DFT results

ThTe₂I₂ (C2/m, No. 12), gap: HSE06, wavelength: 589, thickness: 500 by r2SCAN with spin-orbit coupling, by independent particles and with the shift to HSE06's gap (remark: rough) → α_SOC(589 nm) 11.58 per μm